PdAu$_{2}$Bi$_{3}$ (space group Cmcm, #63)
functional: DFT (r2SCAN)
density: 13.24 g/cm³
energy above competing phases: 26 meV/atom
cohesive energy: 3.06 eV/atom
states at Fermi level: 0.41 per eV per atom

PaRu$_{2}$Si$_{2}$ (space group I4/mmm, #139)
functional: DFT (r2SCAN)
density: 9.90 g/cm³
energy above competing phases: -60 meV/atom
cohesive energy: 6.55 eV/atom
states at Fermi level: 0.61 per eV per atom

ordered Hf$_{0.5}$Zr$_{0.5}$O (space group P$\bar{6}$, #174)
functional: DFT (r2SCAN)
density: 9.92 g/cm³
energy above competing phases: 48 meV/atom
cohesive energy: 7.27 eV/atom

InOCl (space group Pmmn, #59)
functional: vdW-DF3-opt2
density: 4.70 g/cm³
energy above competing phases: -4 meV/atom
experiment: density 4.64 g/cm³

MnPdGe (space group Ima2, #46)
functional: DFT (r2SCAN)
density: 8.43 g/cm³
energy above competing phases: -30 meV/atom
cohesive energy: 4.14 eV/atom
states at Fermi level: 0.31 per eV per atom

KVWCl$_{6}$ (space group P312, #149)
functional: r2SCAN+U+rVV10
density: 3.34 g/cm³
energy above competing phases: 8 meV/atom

B2CS (space group R3m)
functional: DFT (r2SCAN)
density: 2.53 g/cm³
cohesive energy: 5.84 eV/atom

Na$_{2}$Fe$_{3}$O$_{6}$ (space group P$\bar{1}$, #2)
functional: DFT (r2SCAN)
density: 4.12 g/cm³
energy above competing phases: 56 meV/atom
cohesive energy: 4.67 eV/atom

Cs6Ni2O7 (space group C2/m)
functional: DFT (r2SCAN)
density: 4.86 g/cm³
cohesive energy: 3.44 eV/atom

BaZnP2O7 (space group C2)
functional: DFT (r2SCAN)
density: 3.95 g/cm³
energy above competing phases: 74 meV/atom
cohesive energy: 5.29 eV/atom

TlInBr$_{2}$ (space group Pmma, #51)
functional: DFT (r2SCAN)
density: 5.93 g/cm³
energy above competing phases: 7 meV/atom
cohesive energy: 2.65 eV/atom

NdRu2Zn2B (space group P4/mmm, No. 123)
functional: DFT (PBE)
density: 8.33 g/cm³
energy above competing phases: -16 meV/atom
states at Fermi level: 0.53 per eV per atom